{"formula": "AlF4Tl", "sg": "I4/mcm, tetragonal", "case": "neutral Tl vacancy (V_Tl), calculated in a cell of 24 atoms", "xc": "DFT (PBEsol)", "remark": "doubtful", "M_tot per cell [μ_B]": 0.334, "largest local magnetic moment (spin contribution) [μ_B]": 0.100}
{"formula": "GaIn2O6Sc", "sg": "R3, rhombohedral", "xc": "DFT (PBE)", "direction-averaged optical dielectric constant": 4.821, "zero-frequency electronic refractive index (directional average)": 2.196, "birefringence n∥ − n⊥ relative to the optic axis": -0.064}